Simulation summary

Cu (No. 225), pulled along [111] under a steady isostatic pressure of 4 GPa, otherwise free to deform, stress and strain zeroed after pressurization by r²SCAN (remark: past the first instability in r2SCAN) => bond length d of the most stretched Cu–Cu pair at a tensile strain of 22.5% 2.873 Å, bond length d of the most stretched Cu–Cu pair at a tensile strain of 25% 2.917 Å, bond length d of the most stretched Cu–Cu pair at a tensile strain of 27.5% 2.961 Å, bond length d of the most stretched Cu–Cu pair at a tensile strain of 30% 3.005 Å